{"compound": "YFeB", "space_group": "P4/nmm", "method": "SevenNet-l3i5 (machine-learned potential)", "incompressibility [GPa]": 77}
{"compound": "Ag13In2", "space_group": "P-1", "method": "PET-OMAD-S (machine-learned potential)", "incompressibility [GPa]": 105}
{"compound": "CsLi3Ta3NbS12", "space_group": "R-3", "method": "MACE-MPA-0 (machine-learned potential)", "incompressibility [GPa]": 61}
{"compound": "TaWMo2", "space_group": "Immm", "method": "PET-OMAD-S (machine-learned potential)", "incompressibility [GPa]": 249}
{"compound": "Hg3ZnSe2Te2", "space_group": "R3m", "method": "Stillinger-Weber (force field)", "incompressibility [GPa]": 49}
{"compound": "Nb4Ru5Co", "space_group": "C2/m", "method": "PET-OMat-S (machine-learned potential)", "incompressibility [GPa]": 234}
{"compound": "Ru2Co2NiSi10", "space_group": "C2/m", "method": "PET-OMat-S (machine-learned potential)", "incompressibility [GPa]": 156}
{"compound": "RbLiPbCl6", "space_group": "P312", "method": "DFT-PBEsol", "incompressibility [GPa]": 13}
{"compound": "Ti4GaGeN2", "space_group": "P-6m2", "method": "PET-OMAD-S (machine-learned potential)", "incompressibility [GPa]": 156}
{"compound": "Ca3Zn4", "space_group": "Immm", "method": "DFT-HSE06", "incompressibility [GPa]": 34}
{"compound": "Au4Cu2Zn3", "space_group": "C2/m", "method": "DFT-r2SCAN", "incompressibility [GPa]": 138}
{"compound": "YBiSb4O8BrCl", "space_group": "I4mm", "method": "DFT-r2SCAN", "incompressibility [GPa]": 79}
{"compound": "Sc7Co2Se2", "space_group": "Imm2", "method": "DFT-PBEsol", "incompressibility [GPa]": 89}
{"compound": "CdHg4Se2S3", "space_group": "C2", "method": "PET-OMAD-S (machine-learned potential)", "incompressibility [GPa]": 55}
{"compound": "NbPt2Pd6", "space_group": "C2/m", "method": "DFT-PBEsol", "incompressibility [GPa]": 228}
{"compound": "NiAuSn4", "space_group": "P4/mmm", "method": "DFT-PBEsol", "incompressibility [GPa]": 86}
{"compound": "MgMnZn6", "space_group": "Amm2", "method": "PET-OMat-S (machine-learned potential)", "remark": "doubtful: it relaxed to a cell whose proportions differ from the given one's by over 8%", "incompressibility [GPa]": 67}
{"compound": "VHf2NbC4", "space_group": "C2/m", "method": "MACE-MPA-0 (machine-learned potential)", "incompressibility [GPa]": 282}
{"compound": "Ga4B2N4AsP", "space_group": "Cm", "method": "DFT-r2SCAN", "incompressibility [GPa]": 173}
{"compound": "Ag5Cu", "space_group": "P-3m1", "method": "DFT-PBEsol", "incompressibility [GPa]": 124}
{"compound": "ZrSn3S7Se", "space_group": "Pm", "method": "rVV10", "incompressibility [GPa]": 35}
{"compound": "Fe3Co2Pt4", "space_group": "C2/m", "method": "EAM (force field)", "incompressibility [GPa]": 208}
{"compound": "NbPdZn2", "space_group": "P4/mmm", "method": "DFT-PBEsol", "incompressibility [GPa]": 160}
{"compound": "La6CO5", "space_group": "C2/m", "method": "MACE-MPA-0 (machine-learned potential)", "incompressibility [GPa]": 121}